Within HSE06 on r2SCAN geometries, an O atom (bonded to 1 In, 1 Ga and 1 Zn; 2.88 Å from the defect) at an O vacancy holding two H (charge +2; as one H on metal and a hydroxyl; the missing O was bonded to 1 In and 2 Ga; nearest metals Ga at 1.7 Å, In at 2.2 Å, Ga at 2.5 Å, Zn at 3.0 Å and Ga at 3.5 Å) in low-density non-crystalline InGaZnO4 (mass density 5.53 g/cm³) (remark: such values missed their lab check; a learned potential made the glass) is found to have an electric quadrupole coupling constant C_Q of the O-17 nucleus of -4.59 MHz.